Calculated properties

| formula | space group | system | theory | ionization potential from the HSE06 hybrid functional [eV] | HSE06 electron affinity of the most stable surface [eV] |
|---|---|---|---|---|---|
| HgAl2S2 | R-3m | (0001) face | HSE06, as a correction to r2SCAN+rVV10 | 5.37 | 4.28 |